Simulation summary

At the r2SCAN+rVV10 level, the removal of one surface atom as Cu(g) on H-adsorbed Cu(111) (θ = 1.5 H/nm², initially adsorbate-free surface) (lateral cell area of 0.66 nm²) (remark: not checked against measurements; an upper bound) shows a removal energy (at the easiest site found, with any ligands taken from the surface) of 5.00 eV.